SevenNet-0 (machine-learned potential) gives Nb₃MoCo₁₂ (P4/mmm) (-1% (001) biaxial strain) an energy relative to the unstrained cell of 1.566 meV/atom and a mean in-plane stress, positive in tension of -2.142 GPa. DFT (PBE) predicts that GeSi₂N₄ (P2₁/m) (+0.5% (100) biaxial strain) has an energy relative to the unstrained cell of 0.693 meV/atom and a mean in-plane stress, positive in tension of 2.108 GPa. GFN1-xTB (tight binding) gives ordered In₀.₅Ga₀.₅N (P3m1) (+2.4% uniaxial deformation along [0001], cell otherwise fixed) an energy relative to the unstrained cell of 4.308 meV/atom and a uniaxial stress, positive in tension of 3.785 GPa. PET-OMat-S+D3(BJ) (machine-learned potential) gives ordered Hf₀.₇₅Zr₀.₂₅Se₂ (C2/m) (+1% (100) biaxial strain) an energy relative to the unstrained cell of 2.074 meV/atom and a mean in-plane stress, positive in tension of 1.349 GPa. PET-MAD-S 1.6 (machine-learned potential) predicts that ZnIn2Se4 (Aem2) (+2.4% biaxial strain in the (001) plane) has an energy relative to the unstrained cell of 4.580 meV/atom and a mean in-plane stress, positive in tension of 1.077 GPa. PET-OMAD-S (machine-learned potential) predicts that CdHg₂Te₃ (C2) (ε_[100] = +1.5%, uniaxial) has an energy relative to the unstrained cell of 0.674 meV/atom and a uniaxial stress, positive in tension of 0.483 GPa. CHGNet 0.3.0 (machine-learned potential) predicts that Fe2Ni (P-3m1) (-3.6% biaxial strain in the (0001) plane) has an energy relative to the unstrained cell of 19.05 meV/atom and a mean in-plane stress, positive in tension of -8.017 GPa. MEAM (force field) predicts that Co₅Cu₃ (Fmm2) (-1.5% (010) biaxial strain) has an energy relative to the unstrained cell of 5.337 meV/atom and a mean in-plane stress, positive in tension of -5.118 GPa.